Calculated properties

- SiV (space group F-43m, No. 216): GGA-PBE enthalpy of formation 1.01 eV atom⁻¹
- Sc7InN8 (space group P2/m), -3% biaxial strain in the (001) plane: GGA-PBE maximum first-shell N–neighbour separation r<sub>max</sub> 2.301 Å, relative change in the (001) interplanar spacing 1.355 %